- bare Co(0001), F atom (bonded to 3 Co of the surface; one of 2 alike) of reacted SF4 (split into F2S (on Co) and 2 × F (on Co)), coverage 1.19 per nm²: r2SCAN+rVV10 (remark: other products may be lower) shortest bond length F-Co (to the surface) 2.02 Å, longest bond length F-Co (to the surface) 2.03 Å, height above the adsorbate-free surface's top heavy atom 1.4 Å